{"formula": "pre-reaction complex of the gas-phase oxidative addition RhCl(CO) + N2H4 → Rh(NH2)2Cl(CO)", "case": "on the triplet surface", "xc": "PW6B95-D3(BJ)//ωB97X-D3(BJ)", "remark": "not checked against measurements", "enthalpy at 298 K relative to the separated reactants [kJ/mol]": -93.2}